- alpha-K$_{3}$NiO$_{2}$: r²SCAN hydrostatic pressure coefficient of the energy gap -15.8 meV/GPa, theoretical volume deformation potential of the band gap a$_{V}$ 0.39 eV, theoretical logarithmic volume derivative of the minimum direct bandgap 0.24 eV, volume scaling exponent of the magnetic moment 0.22, bulk modulus (K) 25.0 GPa
- Ge(TeO$_{3}$)$_{2}$ in P2$_{1}$/c: r²SCAN hydrostatic pressure coefficient of the energy gap -76.4 meV/GPa, theoretical volume deformation potential of the band gap a$_{V}$ 2.71 eV, theoretical logarithmic volume derivative of the minimum direct bandgap 1.28 eV, bulk modulus (K) 35.5 GPa
- BaGeTeO$_{6}$ in P-31c: r²SCAN hydrostatic pressure coefficient of the energy gap 53.2 meV/GPa, theoretical volume deformation potential of the band gap a$_{V}$ -5.32 eV, theoretical logarithmic volume derivative of the minimum direct bandgap -5.64 eV, bulk modulus (K) 100 GPa
- SrCuNi2F8 in Cmmm: r²SCAN+U hydrostatic pressure coefficient of the energy gap -33.3 meV/GPa, theoretical volume deformation potential of the band gap a$_{V}$ 2.80 eV, theoretical logarithmic volume derivative of the minimum direct bandgap 2.80 eV, volume scaling exponent of the magnetic moment 0.06, bulk modulus (K) 84.2 GPa
- C$_{17}$H$_{13}$AgClN$_{3}$O$_{4}$S in P-1: r²SCAN+rVV10 hydrostatic pressure coefficient of the energy gap -66.1 meV/GPa, theoretical volume deformation potential of the band gap a$_{V}$ 1.17 eV, theoretical logarithmic volume derivative of the minimum direct bandgap 1.08 eV, bulk modulus (K) 17.6 GPa
- Ca$_{2}$VN$_{3}$ in Cmce: r²SCAN hydrostatic pressure coefficient of the energy gap 6.3 meV/GPa, theoretical volume deformation potential of the band gap a$_{V}$ -0.63 eV, theoretical logarithmic volume derivative of the minimum direct bandgap -0.63 eV, bulk modulus (K) 99.9 GPa
- Lu$_{2}$Cu$_{2}$O$_{5}$ in Pna2$_{1}$: r²SCAN hydrostatic pressure coefficient of the energy gap 4.3 meV/GPa, theoretical volume deformation potential of the band gap a$_{V}$ -0.60 eV, theoretical logarithmic volume derivative of the minimum direct bandgap -0.42 eV, volume scaling exponent of the magnetic moment 0.08, bulk modulus (K) 138 GPa
- MnCl$_{2}$·2H$_{2}$O in C2/m: r²SCAN+U+rVV10 hydrostatic pressure coefficient of the energy gap 49.8 meV/GPa, theoretical volume deformation potential of the band gap a$_{V}$ -1.17 eV, theoretical logarithmic volume derivative of the minimum direct bandgap -1.16 eV, volume scaling exponent of the magnetic moment 0.03, bulk modulus (K) 23.5 GPa
- SrLaMgTaO$_{6}$ in F-43m: r²SCAN hydrostatic pressure coefficient of the energy gap 26.1 meV/GPa, theoretical volume deformation potential of the band gap a$_{V}$ -4.19 eV, theoretical logarithmic volume derivative of the minimum direct bandgap -4.29 eV, bulk modulus (K) 161 GPa
- caesium dodecaborate in Fm-3: r²SCAN hydrostatic pressure coefficient of the energy gap 177 meV/GPa, theoretical volume deformation potential of the band gap a$_{V}$ -1.89 eV, theoretical logarithmic volume derivative of the minimum direct bandgap -1.93 eV, bulk modulus (K) 10.7 GPa
- strontium selenate in I4$_{1}$/amd: r²SCAN hydrostatic pressure coefficient of the energy gap 53.2 meV/GPa, theoretical volume deformation potential of the band gap a$_{V}$ -3.41 eV, theoretical logarithmic volume derivative of the minimum direct bandgap -3.41 eV, bulk modulus (K) 64.0 GPa
- CaMgP2O7 in P-1: r²SCAN hydrostatic pressure coefficient of the energy gap 47.3 meV/GPa, theoretical volume deformation potential of the band gap a$_{V}$ -3.39 eV, theoretical logarithmic volume derivative of the minimum direct bandgap -3.39 eV, bulk modulus (K) 71.6 GPa